{"compound": "corundum-type In₂O₃", "system": "(0001) in-plane biaxial strain of -2.4%", "method": "DFT (PBEsol)", "mean in-plane stress (negative in compression) [GPa]": -7.658}
{"compound": "K₂O₆TaV", "space_group": "Amm2, #38", "system": "(001) in-plane biaxial strain of -2.25%", "method": "DFT (PBEsol)", "mean in-plane stress (negative in compression) [GPa]": -7.608}